First-principles data

Compound & Symmetry & Case & Method & Defect formation energy [eV] \\
\hline
SnPt₅P & P4/mmm & neutral Sn vacancy (VSn), 28-atom cell, from the pure elements & r2SCAN & 1.1 \\